DFT results

## AlN (10-10) face with all top aluminum sites singly occupied by NH2 and all top nitrogen sites singly occupied by hydrogen, In atom (bonded to 3 C, and to N of the surface) of intact adsorbed InMe3, coverage 1.08 per nm²
r²SCAN+rVV10 results
smallest bonded In–C distance: 2.18 Å
largest bond length d(In–C): 2.20 Å
adsorbate–substrate bond distance d(In–N): 2.38 Å
height z (z = 0 at the top heavy atom of the adsorbate-free surface): 2.1 Å